Calculated properties

AlN (aluminium nitride), sulfur on the nitrogen site next to magnesium on the aluminum site (S_N–Mg_Al), charge +1, spin 1/2, about Cs symmetry, nucleus: N with 3 Al at 1.90 to 1.96 Å and 1 Mg at 2.12 Å, with the most spin / DD-PBE0 on HSE06 geometries / isotropic part of the nitrogen-14 hyperfine tensor 17.4 MHz / ¹⁴N anisotropic hyperfine constant b (A∥ = a + 2b) 32.9 MHz / ¹⁴N nuclear quadrupole coupling constant 5.25 MHz / net unpaired spin inside the atomic Voronoi polyhedron 0.695 electrons
wurtzite GaN (P63mc), Re on Ga's site, charge +2, spin 1, about C3v symmetry, nucleus: N with 4 Ga at 1.93 to 1.96 Å, 4.95 Å from the atom with the most spin, mean of 3 alike / DD-PBE0 on HSE06 geometries / isotropic part of the nitrogen-14 hyperfine tensor 0.67 MHz / ¹⁴N anisotropic hyperfine constant b (A∥ = a + 2b) 0.15 MHz / ¹⁴N nuclear quadrupole coupling constant 0.34 MHz / net unpaired spin inside the atomic Voronoi polyhedron 0.004 electrons